Simulation summary

Sr2CmOsO6 (P21/c) | r2SCAN | mean Bader charge (Sr) 1.62 e | mean Bader charge (Cm) 2.06 e | mean Bader charge (Os) 2.32 e | mean Bader charge (O) -1.27 e
Ti₂VNi (P4/mmm) | r2SCAN | absorption of a small sphere in water (400 to 700 nm) 13 μm²/μm³ | absorption of a small sphere in water (700 to 1350 nm) 4.5 μm²/μm³